First-principles data

compound; space group; system; theory; remark; result
NO on NH2/H-terminated Si(100)-(2×1), one of each per dimer, with the NH2 groups all on one side of the dimer row; -; coverage 0.85 per nm², reacted: its N on 2 Si, inserted into a surface bond, and in the surface 1 Si-Si bond opened; RPBE-D3//r2SCAN+rVV10; "not checked against measurements; other products may be lower"; reaction energy for chemisorption from the gas, with reaction at the surface (negative = exothermic) -1.44 eV
Zn–O scission by HF2⁻(aq) in a cluster model of In, Ga, Zn or Sn oxide such as IGZO or ITO (Zn(OH)(H2O)2–OGa(OH)2(H2O)); -; microsolvated by 3 extra waters, 1 mol/L etchant, metal binds the entering ligand first; PBE0-D3(BJ)/SMD//B3LYP-D4; "this method missed its lab check; in ωB97M-V/SMD it lies below a neighboring minimum, so is no barrier from that side; includes the metal's uptake of water; the metal may hold too few waters; forms with a further bridge, which can be much lower, were left out"; ΔG(TS3, Zn–O cleavage) vs. separated reactants at 25 °C -1.5 kJ mol⁻¹
aqueous cleavage of the Si-O bond of Si(SiH3)3-OH (a cluster model of silicon) by F⁻; -; 3 extra explicit H2O, [etchant] = 1 M, associative pathway; ωB97M-V/SMD//B3LYP-D4; this method missed its lab check; Gibbs free energy change from the separated reactants to the product complex at 25 °C 82.9 kJ mol⁻¹
hydroxylated monoclinic HfO2(-111), with 2.3 terminal OH and 2.3 bridging OH per nm²; -; "band of the C-H stretch of CH3 bonded to Al and Hf (the higher in wavenumber of 2 such; one mode per cell) at the reacting site after the step O-H* + AlMe3 → O-AlMe2* + CH4, 1.3 nm² cell"; rev-vdW-DF2; the product may have lower forms; average interatomic distance in the bonds that stretch 1.108 Å
Si4O5N2 with an amorphous structure; -; reaction Si-N + H2 → Si-H + H-N of one molecule with one Si-N bond, mean from a sample of 3 typical bonds; rev-vdW-DF2 on r2SCAN+rVV10 geometries; "barely checked against measurements; a learned potential made the glass; probably about 0.2 eV too low, to judge by coupled cluster on molecules; at some sites the attacked bond doesn't fully break; at some sites a higher saddle may lie on the way"; "relative TS energy ΔE_TS (w.r.t. the gas-phase reactant and guest-free glass) 2.60 eV; E_TS − E(lowest state of the molecule beside the bond) 2.63 eV"
gaseous ScCp2; -; name: bis(cyclopentadienyl)scandium; G0W0@ωB97X-D3(BJ)//ωB97X-D3(BJ); not checked against measurements; "negative of the energy of occupied level 7 relative to vacuum, counted from the highest, degenerate levels grouped 13.5 eV; negative of the energy of occupied level 8 relative to vacuum, counted from the highest, degenerate levels grouped 17.2 eV; negative of the energy of occupied level 9 relative to vacuum, counted from the highest, degenerate levels grouped 17.7 eV; negative of the energy of occupied level 10 relative to vacuum, counted from the highest, degenerate levels grouped 22.2 eV; negative of the energy of occupied level 11 relative to vacuum, counted from the highest, degenerate levels grouped 26.5 eV; negative of the energy of occupied level 12 relative to vacuum, counted from the highest, degenerate levels grouped 35.5 eV"
a-Ga-Zn-O (cation ratio Ga:Zn = 1:2); -; "Ga atom (with a share of the trapped electrons; neighbours O at 1.89, 1.89 and 2.06 Å; nearest metal Zn at 2.52 Å; 1.95 Å from the defect) at an O vacancy (charge 0; the missing O was bonded to 2 Ga and 1 Zn; nearest metals Zn at 1.5 Å, Ga at 1.9 Å, Ga at 2.4 Å, Zn at 3.2 Å and Zn at 3.4 Å)"; r²SCAN; "such values missed their lab check; a learned potential made the glass"; "NQCC C_Q for Ga-71 27.2 MHz; asymmetry parameter of the nuclear quadrupole interaction 0.81"
C substituting for Si at the coincidence interface of C54 TiSi2(001) with Ta-terminated WC-type TaN(0001); -; 1 solute atom/1.38 nm², supercell matching 7:19 surface cells, rotation θ = 4.2°, ε(TaN) = -1.2%, -1.8%, with a < b < c; PBEsol; "not checked against measurements; an idealized interface, with no sites tried inside the TaN"; segregation energy from its most stable form, off the lattice sites beside an empty Si site, in bulk TiSi2 (negative if bound) (most stable site) -2.22 eV
metal-insulator-metal stack (amorphous SiO2, TiN(001) electrodes, O excess of 1.7 atoms/nm²); -; "N atom (bonded to 6 Ti at 2.02 to 2.15 Å; 3.0 Å from the defect's centre; 4.2 Å into the electrode from the electrode's other outer plane) at O on N's site (4.2 Å into the electrode from the electrode's outer plane) in a stack"; r2SCAN ΔSCF; "atoms' shifts narrowly missed their lab check; one small model of the interface"; "N 1s BE (vs. E_F, calibrated to one measured line) 397.38 eV; N 1s BE shift vs. the mean BE inside the defect-free electrode 0.15 eV"
bare Mo(110) slab; -; C atom (bonded to H and 2 C, and to 2 Mo of the surface) of intact adsorbed Mo(C6H6)2, areal coverage of 0.89 per square nanometer; r2SCAN ΔSCF on r2SCAN+rVV10 geometries; "not checked against measurements; partly dissociated, with a bond stretched by over 18%"; "core-level C 1s binding-energy shift (relative to C bonded to H, 2 C and Mo in gaseous Mo(C6H6)2, after adding the adsorbate-free surface's work function) -0.81 eV; initial-state part of the C 1s shift (relative to C bonded to H, 2 C and Mo in gaseous Mo(C6H6)2, after adding the adsorbate-free surface's work function) 1.70 eV; final-state (screening) part of the C 1s shift (relative to C bonded to H, 2 C and Mo in gaseous Mo(C6H6)2, after adding the adsorbate-free surface's work function) -2.51 eV"
monoclinic ZrO2; P21/c; Ge on Zr's site next to Y on Zr's site, charge 0, spin 1/2, about C1 symmetry; HSE06; a lower, rearranged state exists; "integrated spin density summed over all Ge sites -0.01 electrons; integrated spin density summed over all O sites 1.03 electrons; integrated spin density summed over all Y sites 0.01 electrons; integrated spin density summed over all Zr sites -0.03 electrons"
S adatom on Ta(100); -; -; transition-state theory on r2SCAN+rVV10; this method missed its lab check on barriers; "hopping rate per path in the easiest direction at 25 °C 9.8e-13 s⁻¹; hopping rate per path in the easiest direction at 100 °C 9.6e-08 s⁻¹; hopping rate per path in the easiest direction at 250 °C 0.048 s⁻¹; hopping rate per path in the easiest direction at 400 °C 69 s⁻¹"